First-principles data

AgBS<sub>2</sub> (001) surface (C2/c, monoclinic), 6.9-Å-thick slab | r2SCAN meta-GGA | calculated band gap: 2.45 eV